Calculated properties

HSE run on α-Al₂O₃, Ta replacing Al, charge -1, spin 3/2, about C3 symmetry, nucleus: O with 3 Al at 1.81 to 1.99 Å and 1 Ta at 2.16 Å, 2.16 Å from the atom with the most spin, mean of 3 alike finished: ¹⁷O A-tensor eigenvalue of smallest magnitude = 1.49 MHz, oxygen-17 hyperfine interaction tensor eigenvalue with the middle absolute value = -2.45 MHz, principal component of A(¹⁷O) with the largest absolute value = -3.66 MHz, core spin-polarisation contribution to A_iso(¹⁷O) = 1.13 MHz
HSE run on anatase TiO₂ (I4₁/amd), Cr replacing Ti, charge +2, spin 1, about Cs symmetry, nucleus: O with 1 Cr at 1.62 Å and 2 Ti at 2.18 to 2.30 Å, 1.62 Å from the atom with the most spin (remark: a lower, rearranged state exists; the ground state is unsure) finished: ¹⁷O A-tensor eigenvalue of smallest magnitude = 0.02 MHz, oxygen-17 hyperfine interaction tensor eigenvalue with the middle absolute value = 5.37 MHz, principal component of A(¹⁷O) with the largest absolute value = 17.2 MHz, core spin-polarisation contribution to A_iso(¹⁷O) = -11.6 MHz
HSE run on ferroelectric orthorhombic HfO₂, complex formed by the H interstitial and F replacing O, charge -1, spin 1/2, on the O site with 3 Hf at a mean 2.10 Å, about C1 symmetry, nucleus: O with 3 Hf at 2.04 to 2.14 Å and 1 H at 2.31 Å, 2.14 Å from the atom with the most spin (remark: this charge is never the stable one; the electron may be partly the host's own) finished: ¹⁷O A-tensor eigenvalue of smallest magnitude = -9.10 MHz, oxygen-17 hyperfine interaction tensor eigenvalue with the middle absolute value = -9.67 MHz, principal component of A(¹⁷O) with the largest absolute value = -26.2 MHz, core spin-polarisation contribution to A_iso(¹⁷O) = 3.41 MHz
HSE run on A-La₂O₃, complex formed by N replacing O and Ge replacing La, charge +3, spin 1/2, on the O site with 4 La at a mean 2.39 Å, about C1 symmetry, nucleus: O with 5 La at 2.42 to 2.99 Å, 3.08 Å from the atom with the most spin finished: ¹⁷O A-tensor eigenvalue of smallest magnitude = -1.95 MHz, oxygen-17 hyperfine interaction tensor eigenvalue with the middle absolute value = -1.99 MHz, principal component of A(¹⁷O) with the largest absolute value = -15.4 MHz, core spin-polarisation contribution to A_iso(¹⁷O) = 3.77 MHz
HSE run on MgO (Fm-3m), complex formed by the Mg vacancy and Ga replacing Mg, charge +1, spin 1, about C2v symmetry, nucleus: O with 6 Mg at 2.08 to 2.15 Å, 2.93 Å from the atom with the most spin, mean of 4 alike finished: ¹⁷O A-tensor eigenvalue of smallest magnitude = 1.49 MHz, oxygen-17 hyperfine interaction tensor eigenvalue with the middle absolute value = 1.51 MHz, principal component of A(¹⁷O) with the largest absolute value = -6.59 MHz, core spin-polarisation contribution to A_iso(¹⁷O) = 2.16 MHz
HSE run on wurtzite ZnO (P6₃mc), complex formed by the H interstitial and Ag replacing Zn, charge +1, spin 1/2, about Cs symmetry, nucleus: O with 3 Zn at 2.01 Å and 1 Ag at 2.17 Å, 2.17 Å from the atom with the most spin (remark: sensitive to the k-mesh) finished: ¹⁷O A-tensor eigenvalue of smallest magnitude = -16.1 MHz, oxygen-17 hyperfine interaction tensor eigenvalue with the middle absolute value = -16.3 MHz, principal component of A(¹⁷O) with the largest absolute value = -135 MHz, core spin-polarisation contribution to A_iso(¹⁷O) = 34.2 MHz
HSE run on rutile GeO2 (P42/mnm), F on O's site next to a vacancy of O, charge 0, spin 1/2, about C2v symmetry, nucleus: O with 3 Ge at 1.87 to 1.92 Å, 3.48 Å from the atom with the most spin, mean of 4 alike finished: ¹⁷O A-tensor eigenvalue of smallest magnitude = -2.17 MHz, oxygen-17 hyperfine interaction tensor eigenvalue with the middle absolute value = -2.30 MHz, principal component of A(¹⁷O) with the largest absolute value = -2.90 MHz, core spin-polarisation contribution to A_iso(¹⁷O) = -0.03 MHz
HSE run on ZrSiO4 (I41/amd), La on Zr's site next to N on O's site, charge +1, spin 1/2, about C1 symmetry, nucleus: O with 1 N at 1.37 Å, 1 Si at 1.75 Å and 1 Zr at 2.28 Å, 1.37 Å from the atom with the most spin (remark: a lower, rearranged state exists) finished: ¹⁷O A-tensor eigenvalue of smallest magnitude = 7.38 MHz, oxygen-17 hyperfine interaction tensor eigenvalue with the middle absolute value = 10.5 MHz, principal component of A(¹⁷O) with the largest absolute value = -71.4 MHz, core spin-polarisation contribution to A_iso(¹⁷O) = 20.2 MHz
HSE run on monoclinic ZrO₂ (P2₁/c), complex formed by Nb replacing Zr and Ge replacing Zr, charge 0, spin 1/2, about C1 symmetry, nucleus: O with 1 Ge at 1.84 Å and 2 Zr at 2.12 to 2.16 Å, 1.84 Å from the atom with the most spin (remark: this charge is never the stable one) finished: ¹⁷O A-tensor eigenvalue of smallest magnitude = -53.8 MHz, oxygen-17 hyperfine interaction tensor eigenvalue with the middle absolute value = -54.4 MHz, principal component of A(¹⁷O) with the largest absolute value = -94.3 MHz, core spin-polarisation contribution to A_iso(¹⁷O) = 10.1 MHz
HSE run on bixbyite In₂O₃, complex formed by N replacing O and Mg replacing In, charge +1, spin 1/2, on the In site with 6 O at a mean 2.19 Å, about C1 symmetry, nucleus: O with 1 Mg at 2.03 Å and 3 In at 2.13 to 2.23 Å, 3.16 Å from the atom with the most spin finished: ¹⁷O A-tensor eigenvalue of smallest magnitude = -2.92 MHz, oxygen-17 hyperfine interaction tensor eigenvalue with the middle absolute value = -2.98 MHz, principal component of A(¹⁷O) with the largest absolute value = -13.1 MHz, core spin-polarisation contribution to A_iso(¹⁷O) = 2.64 MHz
HSE run on α-quartz SiO2 (P3221), Re on Si's site, charge +2, spin 1/2, about C2 symmetry, nucleus: O with 1 Si at 1.72 Å and 1 Re at 1.77 Å, 1.77 Å from the atom with the most spin, mean of 2 alike finished: ¹⁷O A-tensor eigenvalue of smallest magnitude = 8.54 MHz, oxygen-17 hyperfine interaction tensor eigenvalue with the middle absolute value = 12.2 MHz, principal component of A(¹⁷O) with the largest absolute value = -30.7 MHz, core spin-polarisation contribution to A_iso(¹⁷O) = 7.61 MHz
HSE run on beta-Ga₂O₃ (C2/m), complex formed by Li replacing Ga and F replacing O, charge 0, spin 1/2, on the Ga site with 4 O at a mean 1.84 Å and the O site with 3 Ga at a mean 1.91 Å, about C1 symmetry, nucleus: O with 2 Ga at 1.89 to 2.02 Å and 1 Li at 1.95 Å, with the most spin finished: ¹⁷O A-tensor eigenvalue of smallest magnitude = 67.7 MHz, oxygen-17 hyperfine interaction tensor eigenvalue with the middle absolute value = 70.5 MHz, principal component of A(¹⁷O) with the largest absolute value = -314 MHz, core spin-polarisation contribution to A_iso(¹⁷O) = 109 MHz
HSE run on BN (F-43m), O on N's site next to a vacancy of B, charge -1, spin 1/2, about Cs symmetry, nucleus: O with 3 B at 1.52 Å, part of the defect, 2.82 Å from the atom with the most spin finished: ¹⁷O A-tensor eigenvalue of smallest magnitude = 2.16 MHz, oxygen-17 hyperfine interaction tensor eigenvalue with the middle absolute value = 3.59 MHz, principal component of A(¹⁷O) with the largest absolute value = 3.80 MHz, core spin-polarisation contribution to A_iso(¹⁷O) = 0.20 MHz
HSE run on HfSiO4 (I41/amd), B on Si's site next to interstitial H, charge +1, spin 1/2, about C1 symmetry, nucleus: O with 1 B at 1.41 Å and 2 Hf at 2.17 to 2.28 Å, 2.44 Å from the atom with the most spin finished: ¹⁷O A-tensor eigenvalue of smallest magnitude = 4.72 MHz, oxygen-17 hyperfine interaction tensor eigenvalue with the middle absolute value = 4.89 MHz, principal component of A(¹⁷O) with the largest absolute value = -32.5 MHz, core spin-polarisation contribution to A_iso(¹⁷O) = 10.2 MHz